| Formula | Symmetry | Case | Functional | Remark | Result |
|---|---|---|---|---|---|
| HfCp2Me2 adsorbed on hydroxylated monoclinic ZrO2(-111), with 4.5 bridging OH per nm² | - | coverage 0.75 per nm², intact | r2SCAN+rVV10 | a bond of the surface opens | deformation energy of the surface 0.15 eV; deformation energy of the adsorbate 0.09 eV; interaction energy of the deformed adsorbate and surface -1.30 eV; nonlocal dispersion term of the adsorption energy -0.57 eV |
| reaction Al(N(CH3)2)3* + TiCpCl3* → Al(N(CH3)2)3Cl* + TiCpCl2* on Al-terminated γ-TiAl(110) | - | - | RPBE//rev-vdW-DF2 | this method puts whole depositions too far uphill; may include the slab's own magnetism | reaction energy (each species adsorbed separately) -0.32 eV |
| bare β-Si3N4(0001) | - | reaction HfCl4 → HfCl3* + Cl* (dissociative adsorption), 1.50 nm² cell | HSE06-D3(BJ)//r2SCAN+rVV10 | not checked against measurements | reaction energy (from the separated reactants to the product, at the best site found) -6.80 eV |
| Zr3Al | Pm-3m | Al on Zr's site paired with one Zr vacancy | r2SCAN | not checked against measurements | migration volume -0.1 Å³; Vineyard attempt frequency 34 THz; magnitude of the saddle's imaginary frequency 1.8 THz |
| substitutional Si at the In site with added H near the interface between amorphous Al₂O₃ and bixbyite In₂O₃(001) | - | at a depth of 3.7 Å from interface 1 in bixbyite In₂O₃ | HSE06 | one site in one model; not checked against measurements | passivation reaction energy (negative if exothermic) exchanging atoms with H2 molecules (Fermi level at mid-gap of bixbyite In2O3) -1.78 eV |
| the gas-phase dissociative electron attachment e⁻ + Pd(allyl)(OH) → Pd(allyl) + OH⁻ | - | - | r2SCAN-D4//ωB97X-D3(BJ) | not checked against measurements | thermochemical threshold energy at 0 K 1.97 eV |
| a shorted capacitor of tetragonal (P4mm) KNbO3 (001) between Ni-ended NiAl(001) electrodes | - | 17 cation planes thick, ending in NbO2, CsCl-type NiAl strained to fit the film, abrupt single-domain model, at the interface that the polarization points away from | r2SCAN+rVV10 | not checked against measurements | areal density of contacts from the film's Nb to the electrode's Al 6.3 per nm²; shortest length of contacts from the film's Nb to the electrode's Al 3.37 Å; mean length of contacts from the film's Nb to the electrode's Al 3.37 Å |
| BaAlGeF | P4/nmm | relaxed using the r2SCAN functional | PBEsol | - | product ρλ of resistivity and mean free path (constant mean free path, along a) 46.4 ×10⁻¹⁶ Ω m²; product ρλ of resistivity and mean free path (constant mean free path, along c) 12300 ×10⁻¹⁶ Ω m²; product ρλ of resistivity and mean free path (constant mean free path, from the conductivity's mean over directions) 69.4 ×10⁻¹⁶ Ω m² |